First-principles data

dissociation of adsorbed CH₃C(C)C(CH₂)CH₂ into adsorbed CH₃C(C)C(CH)CH₂ and H on Ru(10-15) by rev-vdW-DF2 -> carbon-hydrogen distance in the activated complex (bond being broken) 1.64 Å, magnitude of the imaginary frequency at the transition state in the rigid-slab approximation 882 cm-1, q_ads(TS), net Bader charge -0.91 e, ZPE(TS) − ZPE(reactant state) -0.15 eV